DFT results

crystal  system  functional  peak force opposing the fragment's departure [eV/Å]  rise of the departing fragment at the greatest force [Å]
monolayer MoS₂ with Cl substituting for S at 8.6 per nm²  recoil ejection of MoCl from the surface, kick along the outward normal to the group MoCl as a whole with ligands that it shared with its neighbours, which has 3 Mo-S, 2 Mo-Cl and 2 Cl-Mo bonds to the surface and whose Mo lies 1.97 Å below the highest atom, 1.40 nm² cell at 0 K, one trajectory after a recoil of 12.84 eV, the departing fragment being the kicked atoms with any ligands that hung on them, less any that have broken away  r2SCAN molecular dynamics  10.19  0.65